Formula & Symmetry & System & Functional & Result \\
\hline
Mg6Rh2Pt & P-3m1 & iridium on the platinum site (IrPt), 1 in 4 & DFT-LDA & near-Fermi-level density of states (DOS, window half-width ≈ 0.4 eV) 0.317 states/eV per atom \\
Nb4W3 & P1 & neutral tungsten vacancy (VW) (next to 9 Nb and 5 W), 35-atom cell & BEEF-vdW & near-Fermi-level density of states (DOS, window half-width ≈ 0.4 eV) 0.861 states/eV per atom \\
Sc3Co2In4 & P-6 & - & rVV10 & near-Fermi-level density of states (DOS, window half-width ≈ 0.4 eV) 0.632 states/eV per atom; spin polarization near E_F -12.04 %; largest on-site spin moment 0.594 μ_B \\
Ta5VCr2 & I4/mmm & - & HSE & near-Fermi-level density of states (DOS, window half-width ≈ 0.4 eV) 0.917 states/eV per atom; arithmetic mean of the Voigt and Reuss shear moduli 29.51 GPa; VRH Young's modulus 84.60 GPa; highest Γ-point phonon frequency of the simulation cell 279.9 cm⁻¹; mixing enthalpy with respect to P4/mmm V3Cr and P4/mmm Ta3Cr 30.32 meV per atom; polycrystalline Poisson's ratio ν (Hill average) 0.433 \\